Calculated properties

| Formula | Symmetry | Method | Remark | Result |
|---|---|---|---|---|
| TaScSbO6 | P4_2nm | DFT (r2SCAN) | - | electron occupation of the 5p subshell per antimony atom 1.1; antimony 5p band centre (filled states only, Fermi level at zero) -7.31 eV; electron occupation of the 2p subshell per oxygen atom 5.0; oxygen 2p band centre (filled states only, Fermi level at zero) -5.27 eV |
| Fe4ScSb12 | Im-3 | DFT (r2SCAN) | - | DOS at the Fermi level 0.26 per eV per atom |
| AuNd2P2O | C2/m | DFT (r2SCAN) | - | interband part of Im ε(ω) at a photon energy of 3 eV 12; interband part of Im ε(ω) at a photon energy of 5 eV 9.4 |
| TlSO2Br | Pmmn | r²SCAN+rVV10 | - | mh* along a 0.26 m_0; hole mass parallel to the c-axis 1.5 m_0; hole effective mass along b 13 m_0 |
| Np3PaRb4S8 | R-3m | r²SCAN+rVV10 | - | average Bader charge of Rb 0.79 e; average Bader charge of Pa 2.14 e; average Bader charge of Np 1.82 e; average Bader charge of S -1.34 e |
| TiZrLa | P4/nmm | DFT (r2SCAN) | - | volume per atom 25 Å³ per atom |
| Fe3ScC | Pm-3m | DFT (r2SCAN) | - | reflectance dip wavelength 460 nm; reflectivity at the dip 39 % |
| VNi2Rh | Pmmn | DFT (r2SCAN) | - | magnitude of CQ(Ni) 1.42 MHz; highest Ni NQR frequency 0.725 MHz; rhodium electric field gradient (Vzz) 6.94 ×10²¹ V/m²; EFG asymmetry (Rh) 0.55 |
| SnEuTeO6 | P312 | DFT (r2SCAN) | - | europium electric field gradient (Vzz) -5.58 ×10²¹ V/m²; EFG asymmetry (Eu) 0.08; magnitude of CQ(Eu) 122 MHz; highest Eu NQR frequency 36.5 MHz; tin electric field gradient (Vzz) 5.89 ×10²¹ V/m²; EFG asymmetry (Sn) 0.00 |
| AlY6Te5 | C2/m | r²SCAN+rVV10 | - | Y 4d partial density of states at the Fermi level per eV per Y atom 0.73; Al 3p partial density of states at the Fermi level per eV per Al atom 0.15; Te 5s partial density of states at the Fermi level per eV per Te atom 0.004; Te 5p partial density of states at the Fermi level per eV per Te atom 0.073 |
| Sr6AsN2I3 | C2/m | r²SCAN+rVV10 shifted to the HSE06 gap | - | long-wavelength limit of the optical refractive index n∞ 2.28; high-frequency dielectric constant 5.19; index of refraction at 589 nm 2.46; long-wavelength refractive-index anisotropy 0.028; double refraction for 589 nm light 0.017; direct-transition absorption onset at α = 1 × 10⁴ cm⁻¹ 2.69 eV |
| NdKTe2 | R-3m | r²SCAN+rVV10 | - | average Bader charge of K 0.79 e; average Bader charge of Nd 1.79 e; average Bader charge of Te -1.29 e |
| MgBiO3 | R-3 | DFT (r2SCAN) | - | magnitude of CQ(O) 5.97 MHz; highest O NQR frequency 1.77 MHz |
| Al4GaRhY | P4/mmm | DFT (r2SCAN) | - | Re εr at 633 nm wavelength 4.8; ε2 at 633 nm 21 |
| C17H12Cl2N2O2S2 | P-1 | r²SCAN+rVV10 | - | average Bader charge of C 0.18 e; average Bader charge of H 0.09 e; average Bader charge of O -1.20 e; average Bader charge of N -0.82 e; average Bader charge of S 0.17 e; average Bader charge of Cl -0.24 e |
| MgHfZrPd | P4mm | DFT (r2SCAN) | - | 11 component of the elastic stiffness tensor in Voigt notation 166 GPa; 12 component of the elastic stiffness tensor in Voigt notation 62.0 GPa; 13 component of the elastic stiffness tensor in Voigt notation 74.5 GPa; 33 component of the elastic stiffness tensor in Voigt notation 105 GPa; 44 component of the elastic stiffness tensor in Voigt notation 62.4 GPa; 66 component of the elastic stiffness tensor in Voigt notation 50.4 GPa |
| TbTlSe2 | R-3m | r²SCAN+rVV10 | - | conduction-band density-of-states effective mass 3.4 m_0; effective density of states in the conduction band at room temperature 1.6e+20 per cm³; energy of the next conduction band above the lowest one 0.12 eV; mh* 0.28 m_0; hole DOS mass mdh 0.30 m_0; effective valence band density of states (300 K) 4.2e+18 per cm³ |
| ScNiGa | C2/m | DFT (r2SCAN) | - | electron occupation of the 4p subshell per gallium atom 2.6; gallium 4p band centre (filled states only, Fermi level at zero) -2.94 eV |
| AlYSi | Cmcm | DFT (r2SCAN) | - | interband part of Im ε(ω) at a photon energy of 0.5 eV 18; interband part of Im ε(ω) at a photon energy of 0.75 eV 21; interband part of Im ε(ω) at a photon energy of 1 eV 28; interband part of Im ε(ω) at a photon energy of 1.25 eV 25; interband part of Im ε(ω) at a photon energy of 1.5 eV 25; interband part of Im ε(ω) at a photon energy of 2 eV 21 |
| ordered Zr0.2Ti0.8Co | P4/mmm | DFT (r2SCAN) | - | ħω_p (intraband, unscreened) 4.00 eV; smallest principal value of unscreened ħω_p 2.98 eV; lowest plasmon frequency 16.10 eV; percentage of solar radiation absorbed by an opaque slab 48 %; T_vis of a 10 nm film 21 %; width of the photon-energy range with hyperbolic dispersion 0.00 eV |
| RhBaGe2 | Cmcm | DFT (r2SCAN) | metallic, and in good metals electrons carry most of the heat | ratio of bulk modulus to shear modulus 2.48; speed of sound (longitudinal) 4.13 km s⁻¹; transverse sound velocity 2.11 km s⁻¹; average sound velocity 2.37 km s⁻¹; Debye temperature TD 249 K; minimum lattice thermal conductivity 0.58 W/(m K) |
| Au2Ba3As4 | C2/m | r²SCAN+rVV10 | - | colour parameter L* 68; a* coordinate in CIELAB color space -2; colour coordinate b* -1; chroma C* 2 |
| Ca2Pt4Ge3P | P-4m2 | DFT (r2SCAN) | - | small-sphere absorption in water over the 400–700 nm range 28 μm²/μm³; small-sphere absorption in water over the 700–1350 nm range 4.8 μm²/μm³ |
| RhNaF4 | P2_1/c | DFT (r2SCAN) | - | nearest-neighbour bond length d(Rh–F) 1.93 Å; nearest-neighbour bond length d(Na–F) 2.18 Å |